| Formula | Symmetry | Case | Method | Remark | Result | expt. |
|---|---|---|---|---|---|---|
| Sn3GeO8 | R-3 | - | MACE-MPA-0 (machine-learned potential) | - | lowest optical phonon at the zone centre (negative if imaginary) 88.45 cm⁻¹ | - |
| Cu6SeS5 | P3m1 | +3% shear strain between [0001] and [1-100] | PET-MAD-S 1.6 (machine-learned potential) | - | energy relative to the unstrained cell 0.472 meV/atom; shear stress 0.329 GPa | - |
| Ga6P3As2Sb | Cm | -1% biaxial strain in the (010) plane | DFT-PBE | - | computed band gap 0.5 eV | - |
| copper tantalum sulfide (CuTaS<sub>3</sub>) | Pnma, no. 62 | +2.4% biaxial strain in the (001) plane | DFT-PBEsol | - | longest distance from S to its first shell of neighbours 2.673 Å; strain normal to the (001) plane -1.716 % | - |
| antifluorite K2Se | Fm-3m | - | GW (G0W0 from PBE) | - | computed band gap 3.7 eV | - |
| strontium zirconium tin oxide (Sr<sub>2</sub>ZrSnO<sub>6</sub>) | I4/m, no. 87 | - | SevenNet-0 (machine-learned potential) | without LO-TO splitting | highest zone-center phonon frequency 746 cm-1 | - |
| B2 TiRu | - | - | PBEsol+SOC | - | computed band gap 0.0 eV | band gap 0 eV (B2, a metal, no gap) |
| TiMo | Cmmm | - | DFT-r2SCAN | - | density of states within about 0.2 eV of the Fermi level 1.109 states/eV per atom; mean Fermi velocity 4.650 10⁵ m/s | - |
| calcium cadmium bromide (CaCdBr<sub>4</sub>) | C2/m, no. 12 | - | PBEsol+D3 | - | shear modulus (Hill average) 12.16 GPa; Young's modulus (Hill average) 31.81 GPa | - |
| Co2PdPtNi2 | P3m1 | +0.8% uniaxial strain along [0001] | DFT-PBEsol | - | density of states within about 0.2 eV of the Fermi level 1.181 states/eV per atom; spin polarisation near the Fermi level -70.86 %; largest spin moment on one atom 1.867 μB; energy relative to the unstrained cell 0.762 meV/atom; uniaxial stress, positive in tension 2.611 GPa | - |
| ordered InP<sub>0.5</sub>Sb<sub>0.5</sub> | P3m1, no. 156 | - | DFT-PBE | - | density 5.077 g/cm³; mean distance to the nearest neighbour 2.661 Å; lattice constant a 4.438 Å; lattice constant c 7.331 Å; mean distance from the In site to its 4 nearest neighbours 2.732 Å | - |
| TiGe2O6 | C2 | on the lattice of TiSi2O6 | DFT-HSE06 | - | computed band gap 6.0 eV | - |
| CuInIr4O8 | F-43m | -1.2% uniaxial strain along [110] | MACE-MPA-0 (machine-learned potential) | - | energy relative to the unstrained cell 0.181 meV/atom; uniaxial stress, positive in tension -0.359 GPa | - |
| aluminum arsenide (AlAs) | - | -1.5% biaxial strain in the (110) plane | PET-OMAD-S (machine-learned potential) | - | energy relative to the unstrained cell 4.579 meV/atom; mean in-plane stress, positive in tension -2.126 GPa | - |
| YLuSi<sub>2</sub>O<sub>7</sub> | C2, no. 5 | - | DFT-r2SCAN | - | volume 13 Å³/atom | - |
| fcc Ru | - | - | DFT-PBEsol | - | bulk modulus 338 GPa | Ru (P63/mmc): bulk modulus 320.8 GPa (298 K, isothermal) |